Calculated properties

Within rev-vdW-DF2, a freestanding sheet of MoSeTe (#186) (2L) (remark: doubtful) is found to have an ionization potential of 4.4 eV.
A freestanding sheet of Bi2SSeTe (#160) (2L) was studied in DFT (LDA) (remark: doubtful), where its electron affinity χ equals 4.8 eV.
Within PBE+D3(BJ), the Al_{Si} defect in Cs2SiSe3 (#12) (with 25% aluminum) (remark: doubtful) is found to have a total spin moment per cell of 0.000 μB and a largest local magnetic moment (spin contribution) of 0.000 μB.
NbSiC2 (#156) was studied in DFT-PBEsol, where its near-Fermi-level density of states (DOS, window half-width ≈ 0.4 eV) equals 0.362 states/eV per atom.